1. α-cristobalite SiO2(101) with 4.9 single silanols per nm², band of the C-H stretch of CH bonded to two C and Hf (mixed with the O-H stretch of hydrogen-bonded OH bonded to Si; 11 modes per cell) at the reacting site after the step O-Hf(C5H5)2Cl* + H2O → O-Hf(C5H5)2(OH)* + HCl (earlier: HfCp2Cl2 binds at O-H and loses Cl as HCl), 1.6 nm² cell: GGA-PBEsol (remark: not checked against measurements; another conformer than in r2SCAN+rVV10; the product may have lower forms; rough, from few k-points) infrared intensity (per cell, summed over both in-plane directions) 2100 km/mol